Calculated properties

r2SCAN meta-GGA run on Mo (space group Im-3m), Br trapped at a vacancy, Br next to 14 Mo, including the vacancy's formation, Br taken from HBr with release of H2 (remark: not checked against measurements) finished: solution energy E_sol excluding zero-point energy = 4.03 eV, E_sol (with ZPE) = 4.02 eV
a mean-field microkinetic model on optB88-vdW//rev-vdW-DF2 (worse than guessing on published processes) run on thermal atomic layer deposition of iridium on Ir(111) with Ir(acac)(CO)₂ followed by O₃ and then H₂, doses: 10 Pa for 2 s then 100 Pa for 10 s then 100 Pa for 10 s, with 5 s purges, acac: acetylacetonate (remark: this model missed its lab check; the model has no sink for the precursor's carbon, so any that stays limits growth; no growth of Ir, with solid C favoured; that may be false, as this functional puts deposition too far uphill) finished: net Ir deposition per ALD cycle at 100 °C = 0.00 atoms/nm²